Relaxed structures from a DFT study of these cases:
- MoO2Cl2 adsorbed on a full inhibitor layer of (dimethylamino)trimethylsilane (bound by SiMe3(NMe2) → SiC5H14N* + ½ H2; 1.9 per nm²) on bare Ir(111)
- the reaction MoO2Cl2 → MoO2Cl* + Cl* at a full inhibitor layer of (dimethylamino)trimethylsilane (bound by SiMe3(NMe2) → SiC5H14N* + ½ H2; 1.9 per nm²) on bare Ir(111)
- the reaction [C5H14NSi]* + MoO2Cl2 → Cl* + [C5H14NSi]MoO2Cl* at a full inhibitor layer of (dimethylamino)trimethylsilane (bound by SiMe3(NMe2) → SiC5H14N* + ½ H2; 1.9 per nm²) on bare Ir(111)
- MoO2Cl2 adsorbed on a full inhibitor layer of (dimethylamino)trimethylsilane (bound by SiMe3(NMe2) → SiC5H14N* + ½ H2; 1.9 per nm²), less one molecule per cell, on bare Ir(111)
- the reaction MoO2Cl2 → MoO2Cl* + Cl* at a full inhibitor layer of (dimethylamino)trimethylsilane (bound by SiMe3(NMe2) → SiC5H14N* + ½ H2; 1.9 per nm²), less one molecule per cell, on bare Ir(111)

They can include metastable forms and reference structures, such as a clean host or a free molecule. Learned potentials proposed many of the starting structures, and made any amorphous part.

A slab (C15Cl2H42Ir100MoN3O2Si3), relaxed in r2SCAN+rVV10 with the first 50 atoms held:
168
Lattice="13.5546 0 0 -6.7773 11.7386 0 0 0 27.5" pbc="T T F"
Ir 0 1.565 6
Ir 2.711 1.565 6
Ir 5.422 1.565 6
Ir 8.133 1.565 6
Ir 10.844 1.565 6
Ir -1.355 3.913 6
Ir 1.356 3.913 6
Ir 4.066 3.913 6
Ir 6.777 3.913 6
Ir 9.488 3.913 6
Ir -2.711 6.261 6
Ir 0 6.261 6
Ir 2.711 6.261 6
Ir 5.422 6.261 6
Ir 8.133 6.261 6
Ir -4.066 8.608 6
Ir -1.355 8.608 6
Ir 1.356 8.608 6
Ir 4.066 8.608 6
Ir 6.777 8.608 6
Ir -5.422 10.956 6
Ir -2.711 10.956 6
Ir 0 10.956 6
Ir 2.711 10.956 6
Ir 5.422 10.956 6
Ir 1.355 0.783 8.213
Ir 4.066 0.783 8.213
Ir 6.777 0.783 8.213
Ir 9.488 0.783 8.213
Ir 12.199 0.783 8.213
Ir 0 3.13 8.213
Ir 2.711 3.13 8.213
Ir 5.422 3.13 8.213
Ir 8.133 3.13 8.213
Ir 10.844 3.13 8.213
Ir -1.356 5.478 8.213
Ir 1.355 5.478 8.213
Ir 4.066 5.478 8.213
Ir 6.777 5.478 8.213
Ir 9.488 5.478 8.213
Ir -2.711 7.826 8.213
Ir 0 7.826 8.213
Ir 2.711 7.826 8.213
Ir 5.422 7.826 8.213
Ir 8.133 7.826 8.213
Ir -4.066 10.174 8.213
Ir -1.355 10.174 8.213
Ir 1.355 10.174 8.213
Ir 4.066 10.174 8.213
Ir 6.777 10.174 8.213
Ir 2.716 0.007 10.428
Ir 10.832 0.004 10.434
Ir 13.549 0.002 10.384
Ir 1.358 2.341 10.399
Ir 4.055 2.34 10.394
Ir 6.778 2.342 10.382
Ir 9.505 2.344 10.397
Ir -1.359 2.355 10.438
Ir -2.698 4.682 10.404
Ir -0.012 4.683 10.401
Ir 2.716 4.695 10.377
Ir 5.42 4.711 10.403
Ir 8.135 4.695 10.381
Ir -4.065 7.045 10.373
Ir -1.353 7.042 10.367
Ir 1.367 7.043 10.372
Ir 4.082 7.047 10.438
Ir 6.763 7.042 10.393
Ir -5.425 9.395 10.384
Ir -2.712 9.411 10.402
Ir 0.005 9.395 10.378
Ir 2.725 9.397 10.43
Ir 5.407 9.388 10.407
Ir -1.377 11.733 10.402
Ir 1.368 11.734 10.4
Ir 5.444 1.581 12.542
Ir 8.105 1.586 12.544
Ir 1.367 3.925 12.536
Ir 4.064 3.918 12.541
Ir 6.793 3.894 12.544
Ir 9.478 3.926 12.547
Ir -2.716 6.285 12.539
Ir 0.012 6.282 12.543
Ir 8.155 6.259 12.536
Ir -4.08 8.589 12.545
Ir -1.348 8.596 12.542
Ir 1.325 8.583 12.546
Ir 6.791 8.622 12.548
Ir -0.019 10.946 12.533
Ir 0.01 1.549 12.554
Ir 2.692 6.248 12.554
Ir -5.444 10.946 12.557
Ir 2.682 10.959 12.642
Ir 5.444 10.958 12.555
Ir 2.717 1.587 12.684
Ir 10.851 1.591 12.681
Ir -1.342 3.955 12.716
Ir 5.452 6.238 12.717
Ir 4.076 8.589 12.673
Ir -2.711 10.927 12.71
O 2.317 10.959 14.633
C 10.799 1.577 14.784
C 2.956 1.757 14.776
C 3.995 8.591 14.776
H 0.91 3.981 14.876
H 7.789 6.408 14.895
H -5.82 10.435 14.943
H -0.524 10.705 14.947
H 9.776 1.278 15.044
H 3.944 2.187 14.988
N -1.192 4.095 14.969
H 9.235 4.711 14.963
H 2.659 5.299 14.983
N 5.682 6.167 14.977
H 2.959 8.854 15.024
N -2.634 10.822 14.963
H 11.477 0.795 15.142
H 6.615 4.267 15.055
H -2.12 5.995 15.146
H -0.351 6.038 15.057
H -1.966 8.822 15.118
H -3.73 9.007 15.113
H 4.647 9.393 15.136
H 5.616 0.605 15.195
H 0.095 2.429 15.167
H 2.239 2.467 15.192
H 4.85 4.233 15.201
H 6.883 7.91 15.156
C 0.082 3.495 15.411
C 6.924 6.847 15.41
C -1.312 11.292 15.44
C 5.747 4.78 15.487
C -1.208 5.488 15.468
C -2.795 9.442 15.476
Si 2.872 0.176 15.708
Si 11.02 3.127 15.743
Si 4.282 7.055 15.742
C -5.536 11.017 15.828
C 9.508 4.199 15.89
C 2.833 5.895 15.884
H 0.438 0.004 15.994
H 1.932 6.485 16.072
H 8.67 3.56 16.179
Mo 2.373 10.927 16.391
H 0.229 3.64 16.488
H 7.065 6.726 16.49
H -1.223 11.146 16.52
H 5.851 4.781 16.581
H -1.141 5.499 16.564
H -2.784 9.445 16.574
H 9.645 4.954 16.671
H 2.974 5.212 16.728
H -5.521 10.339 16.687
O 3.912 10.917 17.072
Cl 7.942 0.951 17.241
Cl 1.094 9.184 17.177
C 3.378 0.508 17.487
H 12.335 1.967 17.544
C 11.531 2.705 17.497
C 4.755 7.509 17.499
H 4.267 1.138 17.567
H 5.504 8.3 17.55
H 2.553 1.04 17.972
H 10.66 2.26 17.988
H 3.852 7.891 17.986
H -1.731 3.578 18.087
H 5.102 6.656 18.087
H -3.224 11.338 18.068

A slab (C15Cl2H42Ir100MoN3O2Si3, net moment 0.8 μB), relaxed in r2SCAN+rVV10 with the first 50 atoms held:
168
Lattice="13.5546 0 0 -6.7773 11.7386 0 0 0 27.5" pbc="T T F"
Ir 0 1.565 6
Ir 2.711 1.565 6
Ir 5.422 1.565 6
Ir 8.133 1.565 6
Ir 10.844 1.565 6
Ir -1.355 3.913 6
Ir 1.356 3.913 6
Ir 4.066 3.913 6
Ir 6.777 3.913 6
Ir 9.488 3.913 6
Ir -2.711 6.261 6
Ir 0 6.261 6
Ir 2.711 6.261 6
Ir 5.422 6.261 6
Ir 8.133 6.261 6
Ir -4.066 8.608 6
Ir -1.355 8.608 6
Ir 1.356 8.608 6
Ir 4.066 8.608 6
Ir 6.777 8.608 6
Ir -5.422 10.956 6
Ir -2.711 10.956 6
Ir 0 10.956 6
Ir 2.711 10.956 6
Ir 5.422 10.956 6
Ir 1.355 0.783 8.213
Ir 4.066 0.783 8.213
Ir 6.777 0.783 8.213
Ir 9.488 0.783 8.213
Ir 12.199 0.783 8.213
Ir 0 3.13 8.213
Ir 2.711 3.13 8.213
Ir 5.422 3.13 8.213
Ir 8.133 3.13 8.213
Ir 10.844 3.13 8.213
Ir -1.356 5.478 8.213
Ir 1.355 5.478 8.213
Ir 4.066 5.478 8.213
Ir 6.777 5.478 8.213
Ir 9.488 5.478 8.213
Ir -2.711 7.826 8.213
Ir 0 7.826 8.213
Ir 2.711 7.826 8.213
Ir 5.422 7.826 8.213
Ir 8.133 7.826 8.213
Ir -4.066 10.174 8.213
Ir -1.355 10.174 8.213
Ir 1.355 10.174 8.213
Ir 4.066 10.174 8.213
Ir 6.777 10.174 8.213
Ir 2.716 0.007 10.428
Ir 10.828 0.003 10.441
Ir 13.548 0.002 10.385
Ir 1.358 2.34 10.399
Ir 4.054 2.341 10.393
Ir 6.778 2.342 10.382
Ir 9.504 2.344 10.397
Ir -1.36 2.354 10.437
Ir -2.699 4.682 10.403
Ir -0.012 4.682 10.401
Ir 2.715 4.695 10.377
Ir 5.42 4.71 10.403
Ir 8.136 4.695 10.38
Ir -4.064 7.045 10.374
Ir -1.353 7.042 10.367
Ir 1.367 7.044 10.372
Ir 4.081 7.047 10.438
Ir 6.764 7.041 10.393
Ir -5.426 9.396 10.384
Ir -2.713 9.411 10.402
Ir 0.005 9.395 10.377
Ir 2.726 9.395 10.432
Ir 5.408 9.388 10.406
Ir -1.376 11.734 10.402
Ir 1.366 11.734 10.397
Ir 5.444 1.581 12.542
Ir 8.107 1.588 12.543
Ir 1.368 3.925 12.536
Ir 4.065 3.918 12.54
Ir 6.792 3.894 12.544
Ir 9.478 3.925 12.548
Ir -2.716 6.285 12.539
Ir 0.014 6.283 12.543
Ir 8.156 6.258 12.536
Ir -4.08 8.589 12.544
Ir -1.346 8.594 12.541
Ir 1.326 8.583 12.547
Ir 6.793 8.623 12.547
Ir -0.018 10.946 12.531
Ir 0.012 1.549 12.553
Ir 2.692 6.249 12.555
Ir -5.444 10.947 12.559
Ir 2.68 10.962 12.629
Ir 5.446 10.957 12.555
Ir 2.718 1.586 12.685
Ir 10.853 1.588 12.682
Ir -1.343 3.954 12.715
Ir 5.452 6.238 12.715
Ir 4.077 8.59 12.671
Ir -2.711 10.928 12.709
O 2.254 10.96 14.611
C 10.816 1.558 14.785
C 2.96 1.755 14.776
C 4.009 8.604 14.774
H 0.907 3.996 14.877
H 9.195 4.643 14.941
H 7.791 6.381 14.885
H -5.832 10.466 14.934
H -0.512 10.697 14.939
H 9.797 1.248 15.047
H 3.945 2.192 14.987
N -1.198 4.091 14.962
H 2.606 5.377 14.967
N 5.68 6.164 14.97
H 2.976 8.873 15.027
N -2.625 10.82 14.956
H 11.504 0.784 15.139
H 6.594 4.254 15.051
H -2.139 5.986 15.129
H -0.368 6.04 15.064
H -1.96 8.817 15.111
H -3.725 9.007 15.109
H 4.668 9.404 15.129
H 5.63 0.599 15.191
H 0.103 2.437 15.166
H 2.238 2.46 15.193
H 4.826 4.24 15.189
H 6.902 7.893 15.154
C 0.08 3.503 15.408
C 6.931 6.828 15.403
C -1.3 11.285 15.432
C 5.729 4.777 15.479
C -1.227 5.485 15.462
C -2.788 9.44 15.47
Si 2.884 0.173 15.709
Si 11.021 3.113 15.742
Si 4.291 7.069 15.744
C -5.524 11.016 15.831
C 9.496 4.166 15.879
C 2.831 5.925 15.888
H 0.458 0 16.043
H 1.953 6.525 16.145
H 8.676 3.519 16.204
Mo 2.411 10.934 16.383
H 0.222 3.65 16.485
H 7.072 6.701 16.482
H -1.206 11.135 16.51
H 5.828 4.776 16.573
H 9.631 4.949 16.632
H -1.174 5.494 16.559
H -2.773 9.443 16.568
H 2.991 5.196 16.689
H -5.495 10.307 16.665
O 3.924 10.905 17.132
Cl 1.095 9.207 17.186
Cl 7.945 0.933 17.274
C 3.398 0.506 17.484
H 12.346 1.975 17.547
C 11.536 2.705 17.497
C 4.779 7.518 17.495
H 5.54 8.299 17.54
H 4.29 1.131 17.56
H 2.577 1.041 17.971
H 10.669 2.252 17.986
H 3.884 7.917 17.984
H -1.736 3.583 18.084
H 5.116 6.661 18.085
H -3.205 11.336 18.066

A slab (C15H42Ir100N3Si3), relaxed in r2SCAN+rVV10 with the first 50 atoms held:
163
Lattice="13.5546 0 0 -6.7773 11.7386 0 0 0 25" pbc="T T F"
Ir 0 1.565 6
Ir 2.711 1.565 6
Ir 5.422 1.565 6
Ir 8.133 1.565 6
Ir 10.844 1.565 6
Ir -1.355 3.913 6
Ir 1.356 3.913 6
Ir 4.066 3.913 6
Ir 6.777 3.913 6
Ir 9.488 3.913 6
Ir -2.711 6.261 6
Ir 0 6.261 6
Ir 2.711 6.261 6
Ir 5.422 6.261 6
Ir 8.133 6.261 6
Ir -4.066 8.608 6
Ir -1.355 8.608 6
Ir 1.356 8.608 6
Ir 4.066 8.608 6
Ir 6.777 8.608 6
Ir -5.422 10.956 6
Ir -2.711 10.956 6
Ir 0 10.956 6
Ir 2.711 10.956 6
Ir 5.422 10.956 6
Ir 1.355 0.783 8.213
Ir 4.066 0.783 8.213
Ir 6.777 0.783 8.213
Ir 9.488 0.783 8.213
Ir 12.199 0.783 8.213
Ir 0 3.13 8.213
Ir 2.711 3.13 8.213
Ir 5.422 3.13 8.213
Ir 8.133 3.13 8.213
Ir 10.844 3.13 8.213
Ir -1.356 5.478 8.213
Ir 1.355 5.478 8.213
Ir 4.066 5.478 8.213
Ir 6.777 5.478 8.213
Ir 9.488 5.478 8.213
Ir -2.711 7.826 8.213
Ir 0 7.826 8.213
Ir 2.711 7.826 8.213
Ir 5.422 7.826 8.213
Ir 8.133 7.826 8.213
Ir -4.066 10.174 8.213
Ir -1.355 10.174 8.213
Ir 1.355 10.174 8.213
Ir 4.066 10.174 8.213
Ir 6.777 10.174 8.213
Ir 2.706 0.005 10.424
Ir 5.42 -0.001 10.379
Ir 8.142 0 10.377
Ir 10.849 0.009 10.403
Ir 1.359 2.338 10.402
Ir 4.058 2.342 10.394
Ir 6.779 2.348 10.379
Ir 9.503 2.344 10.401
Ir -1.357 2.353 10.441
Ir -2.702 4.685 10.405
Ir -0.016 4.683 10.412
Ir 2.714 4.699 10.379
Ir 5.42 4.71 10.4
Ir 8.133 4.694 10.383
Ir -1.355 7.041 10.372
Ir 1.359 7.046 10.377
Ir 6.758 7.039 10.407
Ir 9.485 7.044 10.381
Ir 4.076 7.052 10.432
Ir -5.43 9.406 10.418
Ir -2.716 9.396 10.381
Ir 0.004 9.392 10.381
Ir 2.725 9.387 10.405
Ir 5.418 9.387 10.405
Ir -6.763 11.734 10.418
Ir 5.448 1.564 12.545
Ir 1.364 3.929 12.542
Ir 4.058 3.92 12.531
Ir 6.789 3.897 12.546
Ir 9.473 3.92 12.549
Ir -2.722 6.283 12.544
Ir 0.003 6.284 12.549
Ir 8.145 6.259 12.547
Ir -2.683 10.944 12.547
Ir 2.691 10.96 12.544
Ir 5.426 10.953 12.544
Ir 0.01 1.573 12.554
Ir 8.111 1.562 12.552
Ir 2.684 6.254 12.554
Ir -4.051 8.593 12.55
Ir -1.35 8.61 12.555
Ir 1.334 8.608 12.554
Ir 6.784 8.602 12.556
Ir 0.004 10.955 12.556
Ir 2.734 1.585 12.678
Ir 10.834 1.551 12.687
Ir -1.356 3.941 12.721
Ir 5.416 6.235 12.719
Ir 4.061 8.628 12.677
Ir -5.405 10.946 12.718
C 10.714 1.399 14.79
C 2.992 1.751 14.769
C 4.075 8.818 14.78
H 4.018 2.084 14.98
N -1.327 4.06 14.989
H 0.773 4.241 14.99
H 4.032 4.388 15.009
H 9.131 4.519 14.97
H 2.137 5.917 14.97
N 5.346 6.059 14.997
H -2.247 10.213 14.979
N -5.357 10.932 14.994
H 6.097 10.935 15.016
H 11.404 0.633 15.147
H 9.71 1.04 15.056
H 5.759 3.988 15.118
H 7.401 5.631 15.055
H -2.454 5.864 15.086
H -0.698 6.076 15.133
H -4.391 9.042 15.124
H 3.17 9.353 15.101
H 4.92 9.441 15.086
H 0.049 0.783 15.202
H 2.333 2.529 15.166
H 0.179 2.6 15.23
H 7.396 9.02 15.162
H 7.004 7.325 15.324
C 4.987 4.692 15.443
C 0.001 3.641 15.483
C -1.524 5.446 15.479
C 6.698 6.309 15.54
C -5.274 9.553 15.512
C 6.92 11.476 15.49
Si 2.794 0.18 15.698
Si 10.938 2.97 15.719
Si 4.135 7.241 15.718
C -2.462 10.851 15.842
C 9.372 3.962 15.882
C 2.481 6.402 15.89
H -1.591 11.5 15.973
H 8.537 3.28 16.065
H 1.739 7.17 16.131
H 4.912 4.657 16.54
H 0.076 3.785 16.567
H -1.547 5.458 16.578
H 6.721 6.133 16.622
H -5.26 9.551 16.611
H 6.841 11.373 16.579
H 9.428 4.676 16.709
H 2.485 5.658 16.692
H -2.542 10.206 16.723
C 2.311 0.603 17.47
H 1.494 1.326 17.525
H 12.365 1.911 17.504
C 11.493 2.567 17.472
C 4.717 7.612 17.469
H 5.649 8.182 17.488
H 3.185 1.067 17.94
H 3.949 8.23 17.944
H 10.669 2.034 17.956
H -1.848 3.45 18.079
H 4.848 6.722 18.091
H -4.733 11.475 18.081

A slab (C15Cl2H42Ir100MoN3O2Si3), relaxed in r2SCAN+rVV10 with the first 50 atoms held:
168
Lattice="13.5546 0 0 -6.7773 11.7386 0 0 0 27.5" pbc="T T F"
Ir 0 1.565 6
Ir 2.711 1.565 6
Ir 5.422 1.565 6
Ir 8.133 1.565 6
Ir 10.844 1.565 6
Ir -1.355 3.913 6
Ir 1.356 3.913 6
Ir 4.066 3.913 6
Ir 6.777 3.913 6
Ir 9.488 3.913 6
Ir -2.711 6.261 6
Ir 0 6.261 6
Ir 2.711 6.261 6
Ir 5.422 6.261 6
Ir 8.133 6.261 6
Ir -4.066 8.608 6
Ir -1.355 8.608 6
Ir 1.356 8.608 6
Ir 4.066 8.608 6
Ir 6.777 8.608 6
Ir -5.422 10.956 6
Ir -2.711 10.956 6
Ir 0 10.956 6
Ir 2.711 10.956 6
Ir 5.422 10.956 6
Ir 1.355 0.783 8.213
Ir 4.066 0.783 8.213
Ir 6.777 0.783 8.213
Ir 9.488 0.783 8.213
Ir 12.199 0.783 8.213
Ir 0 3.13 8.213
Ir 2.711 3.13 8.213
Ir 5.422 3.13 8.213
Ir 8.133 3.13 8.213
Ir 10.844 3.13 8.213
Ir -1.356 5.478 8.213
Ir 1.355 5.478 8.213
Ir 4.066 5.478 8.213
Ir 6.777 5.478 8.213
Ir 9.488 5.478 8.213
Ir -2.711 7.826 8.213
Ir 0 7.826 8.213
Ir 2.711 7.826 8.213
Ir 5.422 7.826 8.213
Ir 8.133 7.826 8.213
Ir -4.066 10.174 8.213
Ir -1.355 10.174 8.213
Ir 1.355 10.174 8.213
Ir 4.066 10.174 8.213
Ir 6.777 10.174 8.213
Ir 2.708 0.009 10.383
Ir 8.144 0.003 10.426
Ir 10.839 0.009 10.406
Ir 13.544 0.001 10.379
Ir 1.359 2.34 10.389
Ir 4.056 2.34 10.395
Ir 6.787 2.336 10.401
Ir 9.494 2.329 10.434
Ir -1.361 2.355 10.438
Ir -2.694 4.677 10.403
Ir -0.007 4.684 10.397
Ir 2.714 4.702 10.38
Ir 5.422 4.708 10.398
Ir 8.143 4.687 10.38
Ir -4.064 7.039 10.375
Ir -1.347 7.041 10.361
Ir 6.763 7.038 10.394
Ir 1.368 7.069 10.411
Ir 4.08 7.05 10.438
Ir -2.713 9.397 10.378
Ir 0.018 9.398 10.413
Ir 2.723 9.395 10.432
Ir 5.41 9.391 10.394
Ir 8.129 9.389 10.386
Ir -1.353 11.736 10.386
Ir 0.035 1.551 12.544
Ir 5.405 1.582 12.525
Ir 1.381 3.91 12.537
Ir 4.056 3.91 12.543
Ir 6.788 3.919 12.529
Ir -2.715 6.27 12.541
Ir 0.002 6.267 12.537
Ir 8.152 6.259 12.534
Ir -1.392 8.572 12.537
Ir 6.811 8.619 12.534
Ir -2.751 10.934 12.542
Ir -5.435 10.952 12.548
Ir 5.424 10.963 12.544
Ir 8.117 1.602 12.632
Ir 9.492 3.935 12.554
Ir 2.706 6.231 12.559
Ir -4.061 8.596 12.565
Ir 1.354 8.553 12.647
Ir -0.102 10.952 12.599
Ir 2.711 1.538 12.741
Ir 10.883 1.564 12.685
Ir -1.325 3.952 12.717
Ir 5.447 6.225 12.718
Ir 4.122 8.614 12.671
Ir 2.741 10.965 12.663
O -0.307 10.802 14.617
C 3.13 1.543 14.819
C 11.105 1.496 14.788
H -3.851 8.639 14.763
O 1.44 8.692 14.76
C 4.488 8.757 14.751
Mo 1.438 10.465 14.761
H 4.227 1.6 14.946
H 1.003 4.08 14.873
H 9.036 4.272 14.892
H 2.291 6.015 14.915
H 7.734 6.005 14.884
H 5.512 9.131 14.913
H 12.039 0.98 15.032
Cl 7.858 1.552 15
N -1.113 4.099 14.952
H -0.283 6.049 15.042
N 5.618 6.096 14.968
H 0.26 2.49 15.121
H 6.296 4.089 15.089
H 4.533 4.275 15.099
H -2.051 6.002 15.1
H 10.312 0.871 15.196
H 2.756 2.502 15.21
H 7.078 7.619 15.208
H 3.866 9.526 15.21
H -5.291 9.516 15.313
H -6.491 11.463 15.277
C 0.188 3.544 15.384
C -1.146 5.497 15.439
C 6.951 6.559 15.418
C 5.469 4.708 15.458
C -4.284 9.239 15.616
Si 11.108 3.088 15.713
Si 4.361 7.203 15.726
C 9.579 4.143 15.835
C 2.754 6.281 15.875
N -3.48 10.382 15.91
H -1.684 9.292 15.955
Si 2.611 0.245 16.075
C 0.763 0.007 16.221
H 9.818 5.137 16.222
H 2.045 6.924 16.4
H 0.319 3.676 16.465
H 8.894 3.657 16.533
H 2.891 5.363 16.454
H -1.093 5.516 16.536
H 7.074 6.375 16.491
H -4.336 8.538 16.467
H 0.296 0.931 16.565
H 5.486 4.69 16.556
C -2.241 10.008 16.57
H -1.598 10.873 16.72
Cl 2.342 10.809 16.89
H -6.241 10.974 16.963
C 11.575 2.764 17.504
C 4.895 7.559 17.49
H 5.802 8.163 17.547
H -2.443 9.543 17.547
H -1.097 2.137 17.635
C 3.238 0.951 17.703
H 4.306 1.177 17.669
H 2.715 1.885 17.928
H 10.734 2.228 17.954
H 4.091 8.136 17.957
H -1.839 3.683 18.08
H 5.041 6.658 18.092
H 3.065 0.262 18.534

A slab (C15Cl2H42Ir100MoN3O2Si3), relaxed in r2SCAN+rVV10 with the first 50 atoms held:
168
Lattice="13.5546 0 0 -6.7773 11.7386 0 0 0 27.5" pbc="T T F"
Ir 0 1.565 6
Ir 2.711 1.565 6
Ir 5.422 1.565 6
Ir 8.133 1.565 6
Ir 10.844 1.565 6
Ir -1.355 3.913 6
Ir 1.356 3.913 6
Ir 4.066 3.913 6
Ir 6.777 3.913 6
Ir 9.488 3.913 6
Ir -2.711 6.261 6
Ir 0 6.261 6
Ir 2.711 6.261 6
Ir 5.422 6.261 6
Ir 8.133 6.261 6
Ir -4.066 8.608 6
Ir -1.355 8.608 6
Ir 1.356 8.608 6
Ir 4.066 8.608 6
Ir 6.777 8.608 6
Ir -5.422 10.956 6
Ir -2.711 10.956 6
Ir 0 10.956 6
Ir 2.711 10.956 6
Ir 5.422 10.956 6
Ir 1.355 0.783 8.213
Ir 4.066 0.783 8.213
Ir 6.777 0.783 8.213
Ir 9.488 0.783 8.213
Ir 12.199 0.783 8.213
Ir 0 3.13 8.213
Ir 2.711 3.13 8.213
Ir 5.422 3.13 8.213
Ir 8.133 3.13 8.213
Ir 10.844 3.13 8.213
Ir -1.356 5.478 8.213
Ir 1.355 5.478 8.213
Ir 4.066 5.478 8.213
Ir 6.777 5.478 8.213
Ir 9.488 5.478 8.213
Ir -2.711 7.826 8.213
Ir 0 7.826 8.213
Ir 2.711 7.826 8.213
Ir 5.422 7.826 8.213
Ir 8.133 7.826 8.213
Ir -4.066 10.174 8.213
Ir -1.355 10.174 8.213
Ir 1.355 10.174 8.213
Ir 4.066 10.174 8.213
Ir 6.777 10.174 8.213
Ir 2.71 0.005 10.377
Ir 5.423 -0.001 10.389
Ir 8.141 0.003 10.428
Ir 10.839 0.009 10.408
Ir 13.546 0 10.378
Ir 1.363 2.341 10.389
Ir 4.058 2.344 10.387
Ir 6.775 2.325 10.436
Ir 9.492 2.328 10.433
Ir -1.359 2.353 10.439
Ir -2.692 4.674 10.403
Ir -0.005 4.685 10.394
Ir 2.716 4.707 10.379
Ir 5.424 4.711 10.397
Ir 8.142 4.684 10.38
Ir -1.347 7.037 10.36
Ir 6.764 7.037 10.391
Ir 9.491 7.033 10.368
Ir 1.369 7.071 10.41
Ir 4.081 7.053 10.438
Ir -2.709 9.397 10.373
Ir 0.018 9.397 10.419
Ir 2.723 9.395 10.434
Ir 5.41 9.392 10.392
Ir 8.126 9.385 10.378
Ir 0.053 1.553 12.545
Ir 1.382 3.908 12.539
Ir 4.055 3.945 12.533
Ir 6.795 3.927 12.536
Ir -2.717 6.267 12.54
Ir 0.007 6.263 12.536
Ir 8.154 6.256 12.535
Ir -4.066 8.585 12.547
Ir -1.395 8.565 12.54
Ir 6.812 8.62 12.528
Ir -2.763 10.878 12.532
Ir -5.439 10.953 12.548
Ir 5.428 10.962 12.543
Ir 5.399 1.604 12.573
Ir 8.128 1.603 12.637
Ir 9.496 3.934 12.555
Ir 2.704 6.237 12.56
Ir 1.35 8.557 12.649
Ir -0.101 10.945 12.599
Ir 2.725 1.533 12.696
Ir 10.891 1.562 12.685
Ir -1.322 3.952 12.719
Ir 5.459 6.24 12.721
Ir 4.121 8.618 12.67
Ir 2.742 10.967 12.663
H 4.992 1.334 14.442
C 3.838 1.477 14.496
O -0.304 10.853 14.622
C 4.483 8.794 14.748
C 11.195 1.472 14.779
O 1.417 8.71 14.759
Mo 1.44 10.486 14.76
H 3.742 2.48 14.938
H 1.013 4.149 14.859
H 2.341 6.017 14.93
H 7.779 6.088 14.891
H -4.302 8.748 14.91
H 5.494 9.199 14.909
H 12.174 1.015 14.984
Cl 7.986 1.521 15.013
N -1.106 4.113 14.953
H 9.091 4.277 14.975
H -0.343 6.09 15.04
N 5.661 6.154 14.978
H 6.356 4.152 15.1
H -2.111 5.983 15.085
H 10.462 0.787 15.207
H 0.313 2.551 15.168
H 4.594 4.341 15.152
H 7.103 7.702 15.176
H 3.836 9.545 15.204
H -5.277 10.177 15.258
C 0.213 3.611 15.391
C -1.191 5.511 15.432
C 6.989 6.645 15.413
H -1.823 8.812 15.429
C 5.537 4.772 15.486
C -4.453 9.572 15.641
Si 11.162 3.052 15.729
Si 4.389 7.245 15.733
N -3.24 10.333 15.791
H 1.033 0.602 15.883
C 9.626 4.09 15.913
C 2.791 6.309 15.888
Si 3.508 0.321 15.98
C -2.163 9.471 16.245
H 9.871 5.056 16.362
H 2.071 6.958 16.391
H 0.344 3.782 16.465
H 2.929 5.407 16.49
H -1.148 5.536 16.53
H 7.116 6.49 16.491
C 1.813 0.772 16.629
H 8.937 3.568 16.58
H 5.582 4.764 16.584
H -4.755 9.103 16.593
H -1.309 10.043 16.592
H 5.831 0.612 16.83
H 1.784 1.826 16.914
Cl 2.305 10.77 16.922
H -2.518 8.835 17.069
C 4.827 0.803 17.215
H 4.76 1.873 17.427
H 1.575 0.176 17.515
H -0.948 2.053 17.528
C 11.712 2.677 17.485
C 4.921 7.622 17.494
H 5.812 8.25 17.543
H 10.902 2.116 17.962
H 4.105 8.183 17.959
H -1.671 3.573 18.089
H 5.092 6.73 18.101
H 4.71 0.265 18.159
